Computed values

compound, space group, experiment, method, remark, formation energy [eV per atom]
PdCoGe2, "P21, #4", -, revPBE, doubtful: it includes the strain energy of another functional's geometry, -0.1
ZnPb2S3, "P-3m1, #164", -, PBE, -, -0.5
CuLi4AsF3, "P6/mmm, #191", -, PBEsol, -, -1.6
RhCo, Pm-3m, -, PBEsol, doubtful: it includes the strain energy of another functional's geometry, 0.2
TiTa2C2Si, "I4mm, #107", -, PBEsol, -, -0.4
NbHfO4, "P4/mmm, #123", -, PBEsol, -, -3.0
YSc2InN4, P4mm, -, PBEsol, -, -1.4
Sn2Cu3Ag3, "Pm, #6", -, PET-OMAD-S (machine-learned potential), -, 0.0
TaScO4, "Cmc21, #36", -, r²SCAN, doubtful: it includes the strain energy of another functional's geometry, -3.4
Ag5PdSn2, Pmm2, -, revPBE, doubtful: it includes the strain energy of another functional's geometry, -0.1
NiCoFe2, "P2/m, #10", -, PET-OMat-S (machine-learned potential), -, 0.0
MnCuCl4, "Cmmm, #65", -, PBE, doubtful: it relaxed to a cell whose proportions differ from the given one's by over 8%, -0.9
Ta2NbSe2Te4, Cm, -, r2SCAN+rVV10, doubtful: it includes the strain energy of another functional's geometry, -0.6
Ag2S, Fm-3m, Ag2S (α): formation enthalpy -32.6 kJ/mol (298.15 K), PBE+D3, -, 0.0
AuInSSe, R3m, -, PBE+D3(BJ), -, -0.3
Cu3GeO4, "Cm, #8", -, rVV10, -, -0.7